Within DFT (PBEsol), a (10-11)-oriented slab of Te (about 15 Å thick) is found to have an a-axis lattice constant of 4.297 Å, a lattice parameter b of 14.04 Å, an average nearest-neighbor distance ⟨dNN⟩ of 2.821 Å and a thickness between the outermost atoms of 15.33 Å.
InGa2N3 in P6_3mc, No. 186 was studied in DFT (PBE), where its a-axis lattice constant equals 3.336 Å and its lattice constant c equals 16.40 Å.